DFT results

- tetragonal intermetallic RuPt4Pd (110) (space group P4/mmm, tetragonal), 3.9 Å film: PET-OMat-S (machine-learned potential) surface energy 2.01 J/m2
- Ti2SnO6 (space group P-31m), (10-11) surface, 12.4 Å film: r²SCAN+D3(BJ)-ATM surface energy 1.11 J/m2
- tetragonal intermetallic RuIr2Co (100) (space group I4/mmm, tetragonal), 3.7 Å film: DFT-r2SCAN (remark: doubtful: it includes the strain energy of another functional's geometry) surface energy 2.88 J/m2
- MoPt2-type WPt2 (010), 3.9 Å film: DFT-HSE06 (remark: doubtful: it includes the strain energy of another functional's geometry) surface energy 2.87 J/m2